{"formula": "cubic Fe14CoPd", "sg": "No. 221", "xc": "WC", "remark": "doubtful: it includes the strain energy of another functional's geometry", "formation energy referenced to the Im-3m phases of Fe7Co and Fe7Pd [meV/atom]": -11.06}